Simulation summary

DFT (r2SCAN) predicts that tetragonal K$_{2}$Au (No. 140) has a resistivity–mean free path product along the worst axis of 46.0 ×10⁻¹⁶ Ω m².

DFT (r2SCAN) predicts that FeNi2Zn (Pmmm) has a resistivity–mean free path product along the worst axis of 12.0 ×10⁻¹⁶ Ω m² and a spin polarisation of the current of 49 %.

DFT (r2SCAN) gives tetragonal Ba$_{2}$AgAu$_{3}$Ga$_{4}$ (No. 115) a resistivity–mean free path product along the worst axis of 30.3 ×10⁻¹⁶ Ω m².

DFT (r2SCAN) gives rhombohedral BaMgAu$_{4}$Zn$_{2}$ (No. 166) a resistivity–mean free path product along the worst axis of 31.9 ×10⁻¹⁶ Ω m².

DFT (r2SCAN) predicts that orthorhombic Zr$_{4}$Co$_{3}$Cu (No. 25) has a resistivity–mean free path product along the worst axis of 31.6 ×10⁻¹⁶ Ω m².

r2SCAN+rVV10 predicts that Ba6PdN2 (C2/m) has a resistivity–mean free path product along the worst axis of 116 ×10⁻¹⁶ Ω m² and a spin polarisation of the current of 8 %.

DFT (r2SCAN) predicts that Ca2MgAu3Ga4 (P-4m2) has a resistivity–mean free path product along the worst axis of 15.0 ×10⁻¹⁶ Ω m².

DFT (r2SCAN) gives tetragonal MgZr$_{2}$Ga$_{2}$ (No. 127) a resistivity–mean free path product along the worst axis of 42.5 ×10⁻¹⁶ Ω m².

DFT (r2SCAN) gives rhombohedral La$_{2}$Ni$_{7}$ a resistivity–mean free path product along the worst axis of 36.3 ×10⁻¹⁶ Ω m² and a spin polarisation of the current of -2 %.

DFT (r2SCAN) gives VNiRuRh (Pmmm) a resistivity–mean free path product along the worst axis of 12.0 ×10⁻¹⁶ Ω m².

DFT (r2SCAN) predicts that CaZn2Al4 (Cmmm) has a resistivity–mean free path product along the worst axis of 22.3 ×10⁻¹⁶ Ω m².

DFT (r2SCAN) gives hexagonal La$_{6}$AuIn$_{2}$ (No. 189) a resistivity–mean free path product along the worst axis of 43.6 ×10⁻¹⁶ Ω m² and a spin polarisation of the current of 10 %.

DFT (r2SCAN) predicts that tetragonal Mg$_{9}$InGa$_{2}$ (No. 123) has a resistivity–mean free path product along the worst axis of 10.7 ×10⁻¹⁶ Ω m².

DFT (r2SCAN) predicts that Zr2NiGeSi (C2/m) has a resistivity–mean free path product along the worst axis of 22.6 ×10⁻¹⁶ Ω m².

DFT (r2SCAN) predicts that hexagonal HfPdIn (No. 190) has a resistivity–mean free path product along the worst axis of 100 ×10⁻¹⁶ Ω m².

DFT (r2SCAN) predicts that tetragonal La$_{2}$AuGa$_{12}$ (No. 125) has a resistivity–mean free path product along the worst axis of 45.8 ×10⁻¹⁶ Ω m².